DFT results

| formula | symmetry | case | theory | remark | ΔE_sub [eV] |
|---|---|---|---|---|---|
| CuAl2-type Ta2Ni | - | Ga incorporated on the Ni sublattice, 1 in 8 | r2SCAN meta-GGA | - | 0.07 |
| Co2Si | Pnma | Pt substituting for Co (site 1 of 2), 1 in 16 | r2SCAN meta-GGA | - | -0.12 |
| hexagonal Ru2B3 | P63/mmc | Ta incorporated on the Ru sublattice, 1 in 16 | r2SCAN+rVV10 | - | 0.42 |
| Ge7Si3 | I-4m2 | Ga substituting for Ge (site 3 of 4), 1 in 21 | PET-MAD-S 1.6 (machine-learned potential) | - | -0.19 |
| TaSnSe2 | P-6m2 | Bi substituting for Sn, 1 in 9 | optB88-vdW | doubtful: it includes the strain energy of another functional's geometry | -0.02 |
| tetragonal Hf3Si2 | P4/mbm | Ga incorporated on the Si sublattice, 1 in 12 | HSE06 hybrid DFT | - | 0.89 |
| rhombohedral ordered In0.125Al0.875As | R3m | Ga incorporated on the Al sublattice (site 2 of 7), 1 in 21 | optB86b-vdW | doubtful: it includes the strain energy of another functional's geometry | 0.39 |
| alpha-As2Te3 | C2/m | B substituting for Te (site 3 of 3), 1 in 18 | HSE06+D3(BJ) | doubtful: it includes the strain energy of another functional's geometry | 3.10 |